Calculated properties

At the scalar-relativistic CCSD(T) level, a two-atom system of uncharged Rh and Ag in free space (pair energy minus the sum of the isolated-atom energies, lowest state found) (remark: not checked against measurements) shows a V(r = 0.4 Å) of 5739.0 eV, a V(r = 0.5 Å) of 3032.4 eV, a V(r = 0.6 Å) of 1731.6 eV, a V(r = 0.7 Å) of 995.1 eV, a V(r = 0.8 Å) of 574.6 eV and a V(r = 0.9 Å) of 344.8 eV.
According to scalar-relativistic CCSD(T), a two-atom system of uncharged Xe and Ir in free space (pair energy minus the sum of the isolated-atom energies, lowest state found) (remark: not checked against measurements) has a V(r = 1 Å) of 341.0 eV and a V(r = 1.1 Å) of 218.5 eV.
According to scalar-relativistic LDA, an isolated pair of neutral Ni and Cs atoms (lowest electronic state found, relative to the separate atoms) (remark: not checked against measurements) has a V(r = 1.3 Å) of 34.19 eV, a V(r = 1.4 Å) of 20.40 eV, a V(r = 1.5 Å) of 11.57 eV, a V(r = 1.6 Å) of 5.927 eV, a V(r = 1.8 Å) of 0.223 eV and a V(r = 2 Å) of -1.727 eV.
At the scalar-relativistic PBE0 level, a two-atom system of uncharged Rb and Pb in free space (pair energy minus the sum of the isolated-atom energies, lowest state found) (remark: not checked against measurements; lacks spin-orbit coupling, which matters here) shows a V(r = 1.1 Å) of 183.1 eV, a V(r = 1.2 Å) of 123.4 eV, a V(r = 1.3 Å) of 84.65 eV, a V(r = 1.4 Å) of 58.82 eV, a V(r = 1.5 Å) of 41.22 eV and a V(r = 1.6 Å) of 29.06 eV.
At the scalar-relativistic CCSD(T) level, a two-atom system of uncharged V and Se in free space (pair energy minus the sum of the isolated-atom energies, lowest state found) (remark: not checked against measurements) shows a V(r = 0.4 Å) of 2614.0 eV, a V(r = 0.45 Å) of 1817.9 eV, a V(r = 0.5 Å) of 1302.0 eV, a V(r = 0.6 Å) of 727.8 eV, a V(r = 0.7 Å) of 442.7 eV and a V(r = 0.8 Å) of 279.0 eV.
According to scalar-relativistic PBE0, a two-atom system of uncharged Hf and Os in free space (pair energy minus the sum of the isolated-atom energies, lowest state found) (remark: not checked against measurements; lacks spin-orbit coupling, which matters here) has a V(r = 1.1 Å) of 156.0 eV, a V(r = 1.2 Å) of 92.07 eV, a V(r = 1.3 Å) of 53.10 eV, a V(r = 1.4 Å) of 29.17 eV, a V(r = 1.5 Å) of 14.55 eV and a V(r = 1.6 Å) of 5.724 eV.
According to scalar-relativistic CCSD(T), a two-atom system of uncharged N and Ti in free space (pair energy minus the sum of the isolated-atom energies, lowest state found) (remark: not checked against measurements) has a V(r = 0.1 Å) of 11204.0 eV, a V(r = 0.125 Å) of 7851.8 eV, a V(r = 0.15 Å) of 5771.4 eV, a V(r = 0.2 Å) of 3369.9 eV, a V(r = 0.25 Å) of 2102.2 eV and a V(r = 0.3 Å) of 1387.7 eV.
According to scalar-relativistic PBE0, a two-atom system of uncharged Ga and Kr in free space (pair energy minus the sum of the isolated-atom energies, lowest state found) (remark: not checked against measurements) has a V(r = 2 Å) of 3.295 eV, a V(r = 2.2 Å) of 1.684 eV, a V(r = 2.4 Å) of 0.848 eV, a V(r = 2.6 Å) of 0.410 eV, a V(r = 2.8 Å) of 0.184 eV and a V(r = 3 Å) of 0.071 eV.